DFT results

According to rMS-RPBEl, Pb3SSeTe (C2/c, #15) (remark: doubtful: it includes the strain energy of another functional's geometry) has an alloy formation enthalpy from the Immm parent compounds Pb3S2Te and Pb3Se2Te of 2.141 meV/atom. At the HSE06 level, Pb6SeS3Te2 (C2) shows an alloy formation enthalpy from the Immm parent compounds Pb3S2Te and Pb3Se2Te of 1.340 meV/atom.